Q: What does DFT-HSE06 give for a vacancy on the O site ($\mathrm{V_{O}}$) in amorphous Hf$_{33.33}$O$_{66.67}$ (at.%) (remark: this method missed its lab check; a learned potential made the glass)?
A: The SD of vertical charge transition level from E$_{VBM}$ across defect sites (q: +1 → +2) is 0.53 eV, the SD of vertical charge transition level from E$_{VBM}$ across defect sites (q: +1 → 0) is 0.22 eV, the SD of vertical charge transition level from E$_{VBM}$ across defect sites (q: 0 → +1) is 0.34 eV, the SD of vertical charge transition level from E$_{VBM}$ across defect sites (q: -1 → 0) is 0.28 eV and the SD of vertical charge transition level from E$_{VBM}$ across defect sites (q: -2 → -1) is 0.35 eV.

Q: What does DFT-r2SCAN give for amorphous Zr63Ti27Al10 (remark: a learned potential made the glass; this method failed its lab check)?
A: The total thermal conductivity at room temperature is 5.10 W m-1 K-1, the thermal conductivity (electronic, 300 K) is 4.49 W m-1 K-1 and the vibrational thermal conductivity at room temperature is 0.60 W m-1 K-1.

Task: estimate the a learned potential result for amorphous Ge28Si9Se63.
Answer: mass density (ρ) 3.927 g/cc, number density 32.571 atoms/nm³ and mean coordination number 2.729

Q: What does r²SCAN+rVV10 give for amorphous Sb20Se60Te20 (remark: a learned potential made the glass)?
A: The constant-volume specific heat (harmonic approximation, 500 K) is 0.253 J g⁻¹ K⁻¹ and the constant-volume specific heat (harmonic approximation, 600 K) is 0.254 J g⁻¹ K⁻¹.

Q: What does r²SCAN+rVV10 give for amorphous (ZrO$_{2}$)$_{0.64}$(HfO$_{2}$)$_{0.36}$ (remark: a learned potential made the glass)?
A: The clamped-ion relative permittivity is 4.64 and the static dielectric constant κ is 22.4.

Q: What does DFT-HSE06 give for a Gd substitutional on Hf ($\mathrm{Gd_{Hf}}$) in amorphous Hf$_{16.67}$Si$_{16.67}$O$_{66.67}$ (at.%) (site-to-site average) (remark: this method failed its lab check; a learned potential made the glass)?
A: The (-/0) defect level above the top of the valence band is 1.17 eV and the (-/0) defect level below the bottom of the conduction band is 4.77 eV.

Task: estimate the r²SCAN+rVV10 result for amorphous Ga$_{17}$Te$_{50}$S$_{33}$ (remark: a learned potential made the glass; the alloy has partly unmixed).
Answer: mass density (ρ) 4.76 g/cc

Q: What does DFT-r2SCAN give for amorphous W$_{61}$Ni$_{39}$ (remark: a learned potential made the glass; some cells are partly ordered; not converged)?
A: The S(300 K) is 1.6 μV K⁻¹.

Q: What does r²SCAN+rVV10 give for amorphous (ZnO)$_{0.726}$(In$_{2}$O$_{3}$)$_{0.274}$ (remark: a learned potential made the glass; this method failed its lab check; its conductivities tend to be low)?
A: The AF thermal conductivity at 600 K is 0.869 W m-1 K-1.

Q: What does r²SCAN+rVV10 give for amorphous (HfO$_{2}$)$_{0.558}$(Al$_{2}$O$_{3}$)$_{0.163}$(SiO$_{2}$)$_{0.279}$ (remark: a learned potential made the glass)?
A: The mass density (ρ) is 6.20 g/cc.

Q: What does DFT-r2SCAN give for amorphous Fe$_{77}$Co$_{11}$B$_{12}$ (remark: a learned potential made the glass)?
A: The mass density (ρ) is 7.598 g/cc, the mean coordination number is 12.401, the average nearest-neighbor bond length is 2.517 Å and the per-atom formation energy is 0.060 eV/atom.

Task: estimate the DFT-r2SCAN result for amorphous (HfO$_{2}$)$_{0.82}$(SiO$_{2}$)$_{0.18}$ (remark: a learned potential made the glass).
Answer: dielectric constant κ (static) 15.423